DFT results

Formula; System; Method; Remark; Result
gas-phase reaction TaO(OiPr)3 → TaO(OH)(OiPr)2 + propene; -; r²SCAN-D4//PBE0-D3(BJ); not checked against measurements; ΔH‡_298K for a single step 217.1 kJ/mol
W(110) (clean surface); full inhibitor layer of (diethylamino)trimethylsilane (bound by SiMe3(NEt2) → SiC7H18N* + ½ H2), inhibitor coverage 2.0 nm⁻² (molecules), 1.48 nm² cell; optB88-vdW//r²SCAN+rVV10; r2SCAN+rVV10 missed its lab check on layers' densities and losses; "mean ΔEr per molecule -1.12 eV; re-adsorption reaction energy of the least strongly bound molecule -1.17 eV"
a-InGaZnO4; "O atom (bonded to 1 Ga and 2 Zn; 2.48 Å from the defect) at an O vacancy (charge +2; the missing O was bonded to 3 In and 1 Zn; nearest metals Zn at 1.7 Å, In at 2.2 Å, In at 2.3 Å, Ga at 3.1 Å and Ga at 3.3 Å)"; LAK on r²SCAN geometries; "such values missed their lab check; a learned potential made the glass; includes a lasting rearrangement of the glass"; ¹⁷O QCC (C_Q) 6.55 MHz
C6H6(ads) layer on TiSi(210) (Si-term., b < c < a); in-plane cell area 1.95 nm²; r²SCAN+rVV10//rev-vdW-DF2; not checked against measurements; mean adsorption energy (per adsorbate, negative for favorable adsorption) at a surface density of 4.1 nm⁻² -0.66 eV
Au on Ti's site in amorphous Ti42Si8N50; mean over sites; DFT (r2SCAN); a learned potential made the glass; "net Bader charge of Au -0.21 e; Bader atomic volume of Au 20.5 Å³; μ(Au) 0.0 μB; shortest interatomic distance from Au 2.19 Å"
Sn at the symmetric tilt GB in hcp Ru with boundary plane (11-21) and tilt axis [1-100]; substitutional solute on the Ru site, 1.19 atoms nm⁻²; LAK + Landauer transport; "the same calculation in r2SCAN missed its lab check on pure metals' clean boundaries; may not be converged"; "ΔRA relative to the clean boundary 0.118 fΩ m²; RA product 0.516 fΩ m²; electron reflection coefficient R (mean) 44.7 %; Landauer conductance per unit area 0.8668 ×10¹⁵ S/m²"
otherwise H-terminated Si(001)-2×1; band of the umbrella of SiH3 bonded to Ge (one mode per cell) at the reacting site after the step SiH4(g) → SiH3* + H* (at the two atoms of one dimer (bare Si and bare Ge)), in-plane cell area of 2.4 nm²; DFT (PBEsol); "not checked against measurements; the product may have lower forms; rough, from few k-points"; sum of the two in-plane components of the infrared intensity per cell 140 km/mol
the gas-phase reaction CH3N(CH3)CH2C(CH3)O → CH3C(CH2)O + N(CH3)2; -; PBE0-D3(BJ); not checked against measurements; "heat of reaction, ΔH, at 298 K 285.1 kJ/mol; reaction entropy change, ΔSr, at 298 K and 1 bar 197 J/(mol K)"
clean (110)-oriented RuAl surface; "C atom (in C5MoO5; bonded to O and Mo; one of 2 alike) of reacted Mo(CO)6 (split into C5MoO5 (on Al and Ru) and CO (on Al and Ru)), surface coverage 1.00 nm⁻²"; RPBE ΔSCF on r²SCAN+rVV10 geometries; "its lab check passed, but had no case like this; other products may be lower"; C 1s BE (vs. EF, one-point calibration to experiment) 285.56 eV
splitting of surface-bound SiF3N(CH3)2 into surface-bound SiF2N(CH3)2 and one fluorine adatom on the molybdenum/silicon-terminated (110) face of tetragonal MoSi2; -; harmonic transition-state theory on RPBE//rev-vdW-DF2; DFT didn't follow the whole path; "log10(k_rev/s⁻¹) at 300 °C, per site at unit coverages 3.0; base-10 logarithm of the reactive sticking coefficient at 300 °C -15.5"
rock-salt magnesium oxide; B_{Mg}–H_{i} pair, charge +2, Cs symmetry, local vibrational mode: the 5th highest of 7, mostly of atoms other than the defect's H and B; DFT (r2SCAN); its lab check passed, but had no case like this; harmonic vibrational frequency 860 cm⁻¹
amorphous SiO2 with 4.1 OH per nm²; inhibitor layer of benzotriazole (bound by benzotriazole + OH* → C6H4N3* + H2O), 1.45 nm² cell, 0.7 molecules per nm²; r²SCAN+rVV10; "one patch of a glass that a learned potential made; the slab has a lower form"; "van der Waals surface coverage 0.28; maximum gap diameter, d_max 9.5 Å; average layer height above the surface, taken at the molecules' uppermost atoms 1.8 Å"